According to DD-PBE0 on HSE06 geometries, substitutional Cr on the Zr site (Cr_Zr) in monoclinic zirconia [P21/c] (charge +1, spin 1/2, about C1 symmetry, nucleus: Cr with 6 O at 1.62 to 2.28 Å, part of the defect and with the most spin) (remark: not checked against measurements) has a nuclear quadrupole coupling e²qQ/h of ⁵³Cr of -33.8 MHz.
According to r2SCAN on HSE06 geometries, Cr on Al's site in wurtzite AlN [P63mc] (charge -1, spin 2, about C3v symmetry, nucleus: Cr with 4 N at 2.03 to 2.07 Å, part of the defect and with the most spin) (remark: not checked against measurements) has a nuclear quadrupole coupling e²qQ/h of ⁵³Cr of -48.3 MHz.